Task: estimate the r²SCAN+rVV10 result for a free-standing rutile (P42/mnm) TiO$_2$(001) slab with 10 cation layers (2×2 cell, with 8 HF taken up on each face per 84 Å² cell) (remark: not checked against measurements; sensitive to the arrangement of H).
Answer: d_1,2 (cation layers numbered from the higher-E$_{vac}$ surface) 1.499 Å, d_2,3 (cation layers numbered from the higher-E$_{vac}$ surface) 1.451 Å, d_3,4 (cation layers numbered from the higher-E$_{vac}$ surface) 1.506 Å, d_4,5 (cation layers numbered from the higher-E$_{vac}$ surface) 1.449 Å, d_5,6 (cation layers numbered from the higher-E$_{vac}$ surface) 1.502 Å and d_6,7 (cation layers numbered from the higher-E$_{vac}$ surface) 1.448 Å

Q: What does r²SCAN+rVV10 give for a free-standing (100) film of 6 cation layers cut from antipolar orthorhombic (Pbca) Hf0.5Zr0.5O2 (indexed on a 10.0 × 5.2 × 5.1 Å cell, Hf and Zr in alternate planes, with 1 × (3 O replaced by 2 N) on each face per 27 Å² cell) (remark: not checked against measurements)?
A: The d_1,2 (cation layers numbered from the higher-E$_{vac}$ surface) is 2.294 Å, the d_2,3 (cation layers numbered from the higher-E$_{vac}$ surface) is 2.680 Å, the d_3,4 (cation layers numbered from the higher-E$_{vac}$ surface) is 2.312 Å, the d_4,5 (cation layers numbered from the higher-E$_{vac}$ surface) is 2.689 Å and the d_5,6 (cation layers numbered from the higher-E$_{vac}$ surface) is 2.112 Å.

Q: What does r²SCAN+rVV10 give for a free-standing (101) slab of nonpolar orthorhombic (Pbcn) HfO$_2$ with 8 cation layers (indexed on a 4.9 × 5.7 × 5.2 Å cell, with 2 H2O taken up on each face per 41 Å² cell) (remark: not checked against measurements)?
A: The cation-plane spacing d(1–2), numbered from the outermost plane, mean of top and bottom is 1.665 Å, the cation-plane spacing d(2–3), numbered from the outermost plane, mean of top and bottom is 1.860 Å, the cation-plane spacing d(3–4), numbered from the outermost plane, mean of top and bottom is 1.753 Å and the cation-plane spacing d(4–5), numbered from the outermost plane, mean of top and bottom is 1.792 Å.

Q: What does r²SCAN+rVV10 give for a free-standing rutile (P42/mnm) SnO$_2$(110) slab with 4 cation layers (2×1 cell, with 2 × (O added as a peroxide) on each face per 43 Å² cell) (remark: not checked against measurements)?
A: The cation-plane spacing d(1–2), numbered from the outermost plane, mean of top and bottom is 3.334 Å and the cation-plane spacing d(2–3), numbered from the outermost plane, mean of top and bottom is 3.358 Å.